[PBE] PtPdSi₂(010) slab in No. 26, 12.1 Å thick film: electron work function = 4.8 eV
[PET-OMat-S (machine-learned potential)] Zn₅S₄Te in No. 119: G_H = 29.22 GPa, Hill Young's modulus E_H = 75.72 GPa, C11 = 111.0 GPa, C12 = 25.79 GPa, C13 = 49.51 GPa, C33 = 84.73 GPa
[rev-vdW-DF2] VOCl in No. 59, sheet, thickness of 2 layers: cleaving energy = 0.2 J/m2
[optB88-vdW] Ga₂NP(112̄0) slab in No. 160, 7.1 Å thick film: IP = 5.5 eV